Calculated properties

[HSE06] near-interfacial V_O in an amorphous ZrO₂/Al₂O₃ bilayer, both layers amorphous, at a depth of 2.0 Å in amorphous ZrO₂ from interface 1, 3-fold coordinated by Zr (remark: one site in one model; a metastable level; the glass itself may hold the carrier; the defect moves or rebonds away from this site; a nearby site is lower; a lower state of another sort isn't counted; not converged with the cell's size; a lower structure may be missing; this method missed its lab check; includes rebonding): vertical charge transition level above the VBM of amorphous ZrO₂ (charge +2 → +1) = 5.01 eV, vertical charge transition level above the VBM of amorphous ZrO₂ (charge +1 → +2) = 2.50 eV, mass-weighted displacement ΔQ between charge states +2 and +1 = 15.7 amu^½ Å